Computed values

Formula  Space group  System  Functional  Remark  Result  measured
C6MoNb2TaTi2  C2, monoclinic  -1% biaxial strain in the (001) plane  r2SCAN  -  minimum optical phonon frequency ω_min at the Γ point (imaginary modes negative) 84.01 cm⁻¹  -
RhSc3Zn2  P4/mmm, tetragonal  on the lattice of Y3RhZn2  PBEsol  -  minimum optical phonon frequency ω_min at the Γ point (imaginary modes negative) 63.71 cm⁻¹  -
MoO2  R3m, rhombohedral  -  LDA  -  minimum optical phonon frequency ω_min at the Γ point (imaginary modes negative) 490.8 cm⁻¹  -
Be2Cd2MgTe5  I-4m2, tetragonal  +2.25% shear strain between [001] and [110]  PBEsol  -  minimum optical phonon frequency ω_min at the Γ point (imaginary modes negative) 29.36 cm⁻¹; ε∞ (isotropic average) 7.660; zero-frequency electronic refractive index (directional average) 2.768  -
NbTa3  Immm, orthorhombic  at 8 GPa  BLYP  -  minimum optical phonon frequency ω_min at the Γ point (imaginary modes negative) 98.02 cm⁻¹  -
NbZn2  P6/mmm  -  PBEsol  -  minimum optical phonon frequency ω_min at the Γ point (imaginary modes negative) 99.83 cm⁻¹; phonon-induced electrical resistivity parallel to the basal plane at 300 K 61.23 uOhm cm; c-axis electron-phonon resistivity at 300 K 16.78 uOhm cm; e-ph coupling constant 0.263; electron mean free path (EMFP) at 300 K 8.156 nm  -
Na2InGaH4  Amm2  +0.8% uniaxial strain along [001]  r2SCAN  -  minimum optical phonon frequency ω_min at the Γ point (imaginary modes negative) -47.10 cm⁻¹  -
F5V  P4/n, tetragonal  at 3 GPa  SevenNet-l3i5+D3(BJ) (machine-learned potential)  doubtful: it relaxed to a cell whose proportions differ from the given one's by over 8%  minimum optical phonon frequency ω_min at the Γ point (imaginary modes negative) 104.4 cm⁻¹  -
CoFe2  P-3m1, trigonal  -1.5% biaxial strain in the (0001) plane  PET-OMat-S (machine-learned potential)  -  minimum optical phonon frequency ω_min at the Γ point (imaginary modes negative) 199.7 cm⁻¹  -
La3AlS  Pm-3m  on the lattice of La3ScS  PET-OMat-S (machine-learned potential)  -  minimum optical phonon frequency ω_min at the Γ point (imaginary modes negative) 33.49 cm⁻¹  -
N3TaV2  R32, rhombohedral  -  PET-OMat-S (machine-learned potential)  -  minimum optical phonon frequency ω_min at the Γ point (imaginary modes negative) 289.9 cm⁻¹  -
AlHfTi6  P-6m2, hexagonal  +1% biaxial strain in the (0001) plane  r2SCAN  -  minimum optical phonon frequency ω_min at the Γ point (imaginary modes negative) 92.28 cm⁻¹  -
Ni6SiSb  P4/mmm  -  PET-OMat-S (machine-learned potential)  -  minimum optical phonon frequency ω_min at the Γ point (imaginary modes negative) 115.4 cm⁻¹  -
Ge2O7ScY  C2, monoclinic  -0.8% biaxial strain in the (001) plane  r2SCAN  -  minimum optical phonon frequency ω_min at the Γ point (imaginary modes negative) 85.94 cm⁻¹  -
Mg2Hf2Ti  I4/mmm  -  PBEsol  -  minimum optical phonon frequency ω_min at the Γ point (imaginary modes negative) 73.24 cm⁻¹  -
GaLa4Mg3  R-3m, rhombohedral  at 1 GPa  HSE06  -  minimum optical phonon frequency ω_min at the Γ point (imaginary modes negative) 66.14 cm⁻¹  -
NbNi6Ga  P-6m2  -  SevenNet-l3i5 (machine-learned potential)  -  minimum optical phonon frequency ω_min at the Γ point (imaginary modes negative) 110.8 cm⁻¹  -
Mg2O4Si  Cmc21, orthorhombic  +1.2% biaxial strain in the (001) plane  r2SCAN  -  minimum optical phonon frequency ω_min at the Γ point (imaginary modes negative) 98.37 cm⁻¹; ε∞ (isotropic average) 3.100; zero-frequency electronic refractive index (directional average) 1.761  unstrained Mg2O4Si (forsterite): refractive index = 1.67 (at 589 nm, single value for birefringent crystal)
CHfSbTa  P-6m2, hexagonal  -  PBEsol  -  minimum optical phonon frequency ω_min at the Γ point (imaginary modes negative) 65.63 cm⁻¹; phonon-induced electrical resistivity parallel to the basal plane at 300 K 19.52 uOhm cm; c-axis electron-phonon resistivity at 300 K 31.55 uOhm cm; e-ph coupling constant 0.392; electron mean free path (EMFP) at 300 K 7.530 nm  -
cinnabar-type HgSe  P3221, trigonal  +3% biaxial strain in the (11-20) plane, other dimensions held  HSE06+D3(BJ)  -  minimum optical phonon frequency ω_min at the Γ point (imaginary modes negative) 24.03 cm⁻¹  -
LaNiRuSi2  I-4m2, tetragonal  on the lattice of LaNiRuGe2  PBEsol  -  minimum optical phonon frequency ω_min at the Γ point (imaginary modes negative) 121.3 cm⁻¹; phonon-induced electrical resistivity parallel to the basal plane at 300 K 32.03 uOhm cm; c-axis electron-phonon resistivity at 300 K 15.85 uOhm cm; e-ph coupling constant 0.307; electron mean free path (EMFP) at 300 K 6.729 nm  -
LuSe4Ta  P2/c, monoclinic  -  r2SCAN  -  minimum optical phonon frequency ω_min at the Γ point (imaginary modes negative) 51.68 cm⁻¹  -
Mg2Se4TeZn3  Imm2, orthorhombic  at 6 GPa  PBEsol  -  minimum optical phonon frequency ω_min at the Γ point (imaginary modes negative) 25.38 cm⁻¹; ε∞ (isotropic average) 6.460; zero-frequency electronic refractive index (directional average) 2.542  -
In4SeS3  Cm  +1% biaxial strain in the (100) plane  PET-OMAD-S+D3(BJ) (machine-learned potential)  -  minimum optical phonon frequency ω_min at the Γ point (imaginary modes negative) 46.88 cm⁻¹  -